| Formula | Case | Method | Remark | Result |
|---|---|---|---|---|
| thermal ALD of TiSi2 on Si-terminated C49-TiSi2(021) (axes a < c < b) from TiCl4, then SiHCl3, then H2 | doses: 10 Pa for 2 s then 100 Pa for 10 s then 100 Pa for 10 s, with 5 s purges | a mean-field microkinetic model on RPBE//rev-vdW-DF2 (worse than guessing on published processes) | this model missed its lab check; saturation is unsure, as dense layers rebuild the surface; no growth of TiSi2; that may be false, as this functional puts deposition too far uphill | net Si growth per cycle (100 °C) 0.00 atoms/nm²; net Ti growth per cycle (100 °C) 0.00 atoms/nm²; net Si growth per cycle (200 °C) 0.00 atoms/nm²; net Ti growth per cycle (200 °C) 0.00 atoms/nm²; net Si growth per cycle (300 °C) 0.00 atoms/nm²; net Ti growth per cycle (300 °C) 0.00 atoms/nm² |
| thermal ALD of WSi2 on Si-terminated tetragonal WSi2(112) from W((CH3)3CN)2(N(CH3)2)2, then SiCl4, then H2 | doses: 10 Pa for 2 s then 100 Pa for 10 s then 100 Pa for 10 s, with 5 s purges | a mean-field microkinetic model on RPBE//rev-vdW-DF2 (worse than guessing on published processes) | this model missed its lab check; growth from the precursor alone may be false; the model has no sink for the precursor's carbon, so any that stays limits growth; some by-products' volatility is assumed; saturation is unsure, as dense layers rebuild the surface; no growth of WSi2; that may be false, as this functional puts deposition too far uphill | net Si growth per cycle (100 °C) 0.00 atoms/nm²; net W growth per cycle (100 °C) 0.00 atoms/nm²; net Si growth per cycle (200 °C) 0.00 atoms/nm²; net W growth per cycle (200 °C) 0.00 atoms/nm²; net Si growth per cycle (300 °C) 0.00 atoms/nm²; net W growth per cycle (300 °C) 0.00 atoms/nm² |
| thermal ALD of TaSi2 on Si-terminated TaSi2(10-12) from TaCp(CO)4, then SiH4, then H2 | doses: 10 Pa for 2 s then 100 Pa for 10 s then 100 Pa for 10 s, with 5 s purges | a mean-field microkinetic model on optB88-vdW//rev-vdW-DF2 (worse than guessing on published processes) | this model missed its lab check; the model has no sink for the precursor's carbon, so any that stays limits growth; saturation is unsure, as dense layers rebuild the surface; no growth of TaSi2, with solid SiC favoured; that may be false, as this functional puts deposition too far uphill | net Si growth per cycle (100 °C) 0.00 atoms/nm²; net Ta growth per cycle (100 °C) 0.00 atoms/nm²; net Si growth per cycle (200 °C) 0.00 atoms/nm²; net Ta growth per cycle (200 °C) 0.00 atoms/nm²; net Si growth per cycle (300 °C) 0.00 atoms/nm²; net Ta growth per cycle (300 °C) 0.00 atoms/nm² |
| thermal ALD of TiSi on Si-terminated TiSi(210) (axes b < c < a) from TiCl4, then SiCl4, then H2 | doses: 10 Pa for 2 s then 100 Pa for 10 s then 100 Pa for 10 s, with 5 s purges | a mean-field microkinetic model on rev-vdW-DF2 (worse than guessing on published processes) | this model missed its lab check; no growth of TiSi; that may be false, as this functional puts deposition too far uphill | net Si growth per cycle (300 °C) 0.00 atoms/nm²; net Ti growth per cycle (300 °C) 0.00 atoms/nm² |